DFT results

Calculations on PbSbO2F [P21/m] with MS-PBEl yield a mean electron effective mass of 0.95 m_e.

Calculations on GaAl6Sb7 [I-4m2] with mTASK yield a mean electron effective mass of 0.25 m_e.

With rMGGAC, we obtain for AgGa2SbTe2 [I-4m2] a mean electron effective mass of 0.10 m_e.

Calculations on Tl4H4Te3Se [P1] with r2SCAN+D3(BJ) (remark: doubtful) yield a mean electron effective mass of 0.25 m_e.

Calculations on tetragonal Ca2MoSeO8 [I-4] with TASK (remark: doubtful) yield a mean electron effective mass of 7.28 m_e.

With rev-vdW-DF2, we obtain for orthorhombic BaCaZnSe3 [Cmcm] a mean electron effective mass of 0.43 m_e.

Calculations on tetragonal aluminum monoxycarbide (Al2CO) [I-42d] with r2SCAN+rVV10 yield a mean electron effective mass of 0.37 m_e.

With hybrid DFT (HSE06), we obtain for tetragonal BeGa2SiN4 [I-42m] a mean electron effective mass of 0.39 m_e.

With r2SCAN+rVV10, we obtain for cubic KPbIrH6 [F-43m] a mean electron effective mass of 0.52 m_e.

With DFT (PBEsol), we obtain for rock salt cesium fluoride [Fm-3m] a mean electron effective mass of 0.40 m_e.

With DFT (PBEsol), we obtain for In2Al3P2As3 [R3m] (remark: doubtful) a mean electron effective mass of 0.09 m_e.

With optB86b-vdW, we obtain for monoclinic SrThBr6 [C2/m] (remark: doubtful) a mean electron effective mass of 8.72 m_e.